First-principles data

Within G0W0 from r²SCAN, MgAuSb (F-43m) is found to have a G0W0 quasiparticle lifetime of electrons 2 eV above the Fermi level of 12.9 fs, a G0W0 electron inelastic scattering length at 2 eV of 10.8 nm, a G0W0 electron inelastic scattering length at 5 eV of 3.0 nm, a G0W0 quasiparticle lifetime of holes 2 eV below the Fermi level of 14.9 fs and an inelastic mean free path (IMFP) of 2 eV holes from G₀W₀ of 13.5 nm.
MoAl3 (Immm) was studied in G0W0 from r²SCAN, where its G0W0 quasiparticle lifetime of electrons 2 eV above the Fermi level equals 7.1 fs, its G0W0 electron inelastic scattering length at 2 eV equals 3.5 nm, its G0W0 electron inelastic scattering length at 5 eV equals 1.6 nm, its G0W0 quasiparticle lifetime of holes 2 eV below the Fermi level equals 10.8 fs and its inelastic mean free path (IMFP) of 2 eV holes from G₀W₀ equals 3.6 nm.
ordered Mg2In2.5Al0.5 (P4/m) was studied in G0W0 from r²SCAN, where its G0W0 quasiparticle lifetime of electrons 2 eV above the Fermi level equals 10.2 fs, its G0W0 electron inelastic scattering length at 2 eV equals 12.6 nm, its G0W0 electron inelastic scattering length at 5 eV equals 2.58 nm, its G0W0 quasiparticle lifetime of holes 2 eV below the Fermi level equals 9.2 fs and its inelastic mean free path (IMFP) of 2 eV holes from G₀W₀ equals 9.5 nm.
Within G0W0 from r²SCAN, ZrNb3C4 (R-3m) is found to have a G0W0 quasiparticle lifetime of electrons 2 eV above the Fermi level of 8.0 fs, a G0W0 electron inelastic scattering length at 2 eV of 3.7 nm, a G0W0 electron inelastic scattering length at 5 eV of 1.51 nm, a G0W0 quasiparticle lifetime of holes 2 eV below the Fermi level of 12.8 fs and an inelastic mean free path (IMFP) of 2 eV holes from G₀W₀ of 9.2 nm.
CrB-type ZrPt was studied in G0W0 from r²SCAN, where its G0W0 quasiparticle lifetime of electrons 2 eV above the Fermi level equals 6.4 fs, its G0W0 electron inelastic scattering length at 2 eV equals 2.04 nm, its G0W0 electron inelastic scattering length at 5 eV equals 0.6 nm, its G0W0 quasiparticle lifetime of holes 2 eV below the Fermi level equals 7.7 fs and its inelastic mean free path (IMFP) of 2 eV holes from G₀W₀ equals 3.4 nm.
Within G0W0 from r²SCAN, SrPtGe2 (Cmcm) (start: r²SCAN) is found to have a G0W0 quasiparticle lifetime of electrons 2 eV above the Fermi level of 11.9 fs, a G0W0 electron inelastic scattering length at 2 eV of 5.0 nm, a G0W0 quasiparticle lifetime of holes 2 eV below the Fermi level of 7.7 fs, an inelastic mean free path (IMFP) of 2 eV holes from G₀W₀ of 3.1 nm and a G0W0 electron inelastic scattering length at 5 eV of 1.1 nm.
Within G0W0 from r²SCAN, SrCuSn2 (Cmcm) is found to have a G0W0 quasiparticle lifetime of electrons 2 eV above the Fermi level of 10.6 fs, a G0W0 electron inelastic scattering length at 2 eV of 6.8 nm, a G0W0 electron inelastic scattering length at 5 eV of 1.5 nm, a G0W0 quasiparticle lifetime of holes 2 eV below the Fermi level of 6.0 fs and an inelastic mean free path (IMFP) of 2 eV holes from G₀W₀ of 2.8 nm.
Within G0W0 from r²SCAN, Sc2HfSe4 (Cmmm) is found to have a G0W0 quasiparticle lifetime of electrons 2 eV above the Fermi level of 2.0 fs, a G0W0 electron inelastic scattering length at 2 eV of 0.5 nm, a G0W0 electron inelastic scattering length at 5 eV of 0.7 nm, a G0W0 quasiparticle lifetime of holes 2 eV below the Fermi level of 24.0 fs and an inelastic mean free path (IMFP) of 2 eV holes from G₀W₀ of 7.6 nm.
YPt2Zn4 (P4_2/mnm) was studied in G0W0 from r²SCAN, where its G0W0 quasiparticle lifetime of electrons 2 eV above the Fermi level equals 7.3 fs, its G0W0 electron inelastic scattering length at 2 eV equals 2.8 nm, its G0W0 electron inelastic scattering length at 5 eV equals 0.9 nm, its G0W0 quasiparticle lifetime of holes 2 eV below the Fermi level equals 8.2 fs and its inelastic mean free path (IMFP) of 2 eV holes from G₀W₀ equals 4.4 nm.
Within G0W0 from r²SCAN, Mg3Cu4Al2 (C2/m) is found to have a G0W0 quasiparticle lifetime of electrons 2 eV above the Fermi level of 13.6 fs, a G0W0 electron inelastic scattering length at 2 eV of 8.9 nm, a G0W0 electron inelastic scattering length at 5 eV of 2.14 nm, a G0W0 quasiparticle lifetime of holes 2 eV below the Fermi level of 13.0 fs and an inelastic mean free path (IMFP) of 2 eV holes from G₀W₀ of 6.1 nm.
ZrRhCu2 (I4/mmm) was studied in G0W0 from r²SCAN, where its G0W0 quasiparticle lifetime of electrons 2 eV above the Fermi level equals 13.6 fs, its G0W0 electron inelastic scattering length at 2 eV equals 3.4 nm, its G0W0 electron inelastic scattering length at 5 eV equals 1.3 nm, its G0W0 quasiparticle lifetime of holes 2 eV below the Fermi level equals 15.1 fs and its inelastic mean free path (IMFP) of 2 eV holes from G₀W₀ equals 3.6 nm.
Within G0W0 from r²SCAN, Ti5Tc3 (P4/mmm) is found to have a G0W0 quasiparticle lifetime of electrons 2 eV above the Fermi level of 9.1 fs, a G0W0 electron inelastic scattering length at 2 eV of 2.1 nm, a G0W0 electron inelastic scattering length at 5 eV of 0.7 nm, a G0W0 quasiparticle lifetime of holes 2 eV below the Fermi level of 5.1 fs and an inelastic mean free path (IMFP) of 2 eV holes from G₀W₀ of 1.1 nm.
Within G0W0 from r²SCAN, VWB2 (Amm2) is found to have a G0W0 quasiparticle lifetime of electrons 2 eV above the Fermi level of 5.44 fs, a G0W0 electron inelastic scattering length at 2 eV of 1.7 nm, a G0W0 electron inelastic scattering length at 5 eV of 0.6 nm, a G0W0 quasiparticle lifetime of holes 2 eV below the Fermi level of 9.7 fs and an inelastic mean free path (IMFP) of 2 eV holes from G₀W₀ of 4.4 nm.
Ti5Ge3 (P6_3/mcm) was studied in G0W0 from r²SCAN, where its G0W0 quasiparticle lifetime of electrons 2 eV above the Fermi level equals 3.5 fs, its G0W0 electron inelastic scattering length at 2 eV equals 0.5 nm, its G0W0 electron inelastic scattering length at 5 eV equals 0.3 nm, its G0W0 quasiparticle lifetime of holes 2 eV below the Fermi level equals 5.1 fs and its inelastic mean free path (IMFP) of 2 eV holes from G₀W₀ equals 1.0 nm.
Within G0W0 from r²SCAN, Ta4Ni3 (P6/mmm) is found to have a G0W0 quasiparticle lifetime of electrons 2 eV above the Fermi level of 6.4 fs, a G0W0 electron inelastic scattering length at 2 eV of 1.9 nm, a G0W0 electron inelastic scattering length at 5 eV of 0.7 nm, a G0W0 quasiparticle lifetime of holes 2 eV below the Fermi level of 4.8 fs and an inelastic mean free path (IMFP) of 2 eV holes from G₀W₀ of 0.9 nm.
Within G0W0 from r²SCAN, Hf2Ga3 (I4/mmm) is found to have a G0W0 quasiparticle lifetime of electrons 2 eV above the Fermi level of 8.9 fs, a G0W0 electron inelastic scattering length at 2 eV of 5.1 nm, a G0W0 electron inelastic scattering length at 5 eV of 1.02 nm, a G0W0 quasiparticle lifetime of holes 2 eV below the Fermi level of 5.7 fs and an inelastic mean free path (IMFP) of 2 eV holes from G₀W₀ of 3.3 nm.
La5IrS4 (I4/mmm) was studied in G0W0 from r²SCAN, where its G0W0 quasiparticle lifetime of electrons 2 eV above the Fermi level equals 6.2 fs, its G0W0 electron inelastic scattering length at 2 eV equals 0.3 nm, its G0W0 electron inelastic scattering length at 5 eV equals 0.5 nm, its G0W0 quasiparticle lifetime of holes 2 eV below the Fermi level equals 8.2 fs and its inelastic mean free path (IMFP) of 2 eV holes from G₀W₀ equals 3.28 nm.
Pt2RhGe (I4/mcm) was studied in G0W0 from r²SCAN, where its G0W0 quasiparticle lifetime of electrons 2 eV above the Fermi level equals 7.0 fs, its G0W0 electron inelastic scattering length at 2 eV equals 3.6 nm, its G0W0 electron inelastic scattering length at 5 eV equals 1.8 nm, its G0W0 quasiparticle lifetime of holes 2 eV below the Fermi level equals 3.6 fs and its inelastic mean free path (IMFP) of 2 eV holes from G₀W₀ equals 0.8 nm.
Cu4Au3Al (P4/mmm) was studied in G0W0 from r²SCAN, where its G0W0 quasiparticle lifetime of electrons 2 eV above the Fermi level equals 13.2 fs, its G0W0 electron inelastic scattering length at 2 eV equals 16.5 nm, its G0W0 electron inelastic scattering length at 5 eV equals 3.4 nm, its G0W0 quasiparticle lifetime of holes 2 eV below the Fermi level equals 24.1 fs and its inelastic mean free path (IMFP) of 2 eV holes from G₀W₀ equals 4.3 nm.
Within G0W0 from r²SCAN, Ti4GaSn (P-6m2) is found to have a G0W0 quasiparticle lifetime of electrons 2 eV above the Fermi level of 3.7 fs, a G0W0 electron inelastic scattering length at 2 eV of 0.73 nm, a G0W0 electron inelastic scattering length at 5 eV of 0.4 nm, a G0W0 quasiparticle lifetime of holes 2 eV below the Fermi level of 3.5 fs and an inelastic mean free path (IMFP) of 2 eV holes from G₀W₀ of 0.8 nm.
Within G0W0 from r²SCAN, YPt5Al2 (I4/mmm) is found to have a G0W0 quasiparticle lifetime of electrons 2 eV above the Fermi level of 13.7 fs, a G0W0 electron inelastic scattering length at 2 eV of 7.0 nm, a G0W0 electron inelastic scattering length at 5 eV of 1.7 nm, a G0W0 quasiparticle lifetime of holes 2 eV below the Fermi level of 13.5 fs and an inelastic mean free path (IMFP) of 2 eV holes from G₀W₀ of 4.1 nm.
W3Al (Pm-3n) was studied in G0W0 from r²SCAN, where its G0W0 quasiparticle lifetime of electrons 2 eV above the Fermi level equals 12.3 fs, its G0W0 electron inelastic scattering length at 2 eV equals 5.8 nm, its G0W0 electron inelastic scattering length at 5 eV equals 1.1 nm, its G0W0 quasiparticle lifetime of holes 2 eV below the Fermi level equals 13.0 fs and its inelastic mean free path (IMFP) of 2 eV holes from G₀W₀ equals 4.0 nm.
YPt2B2C (I4/mmm) was studied in G0W0 from r²SCAN, where its G0W0 quasiparticle lifetime of electrons 2 eV above the Fermi level equals 6.9 fs, its G0W0 electron inelastic scattering length at 2 eV equals 4.2 nm, its G0W0 electron inelastic scattering length at 5 eV equals 1.2 nm, its G0W0 quasiparticle lifetime of holes 2 eV below the Fermi level equals 12.0 fs and its inelastic mean free path (IMFP) of 2 eV holes from G₀W₀ equals 5.9 nm.
Ca4GaSn3 (Pmm2) was studied in G0W0 from r²SCAN, where its G0W0 quasiparticle lifetime of electrons 2 eV above the Fermi level equals 5.3 fs, its G0W0 electron inelastic scattering length at 2 eV equals 2.3 nm, its G0W0 electron inelastic scattering length at 5 eV equals 0.4 nm, its G0W0 quasiparticle lifetime of holes 2 eV below the Fermi level equals 3.5 fs and its inelastic mean free path (IMFP) of 2 eV holes from G₀W₀ equals 1.3 nm.